NiFe$_2$MnGe$_2$ (space group P3m1) | MACE-MPA-0 (machine-learned potential) | C$_{44}$: 43.06 GPa